Compound  System  Method  Remark  Mean reaction energy (from zero up to this coverage) [eV]  Mean reaction energy (from 1.1 per nm² up to this coverage) [eV]
AlN(10-10), with one NH2 on each top Al and one H on each top N, after replacing 2.2 NH2 per nm² by Cl  reaction NH2(surface) + HCl(g) → Cl(surface) + NH3(g), cell area 0.93 nm²  rev-vdW-DF2//r²SCAN+rVV10  not checked against measurements  -0.98  -0.98